Computed values

1. tarbuttite (Zn₂(PO₄)(OH)), (0 0 1) surface plane: DFT (r2SCAN) surface energy per unit area 0.30 J/m^2
2. Hf₃PSe₃ (space group Pm3̄m), gap: HSE06, wavelength: 193, period: 100, width: 30, height: 150: an index that was given by hand (remark: with an index that was given by hand) WGP ER (λ = 193 nm) 22.6 dB, TM transmittance of the wire-grid polarizer at 193 nm 30 %, optical constant n of the film at a wavelength of 193 nm 1.83, k_film(193 nm) 2.08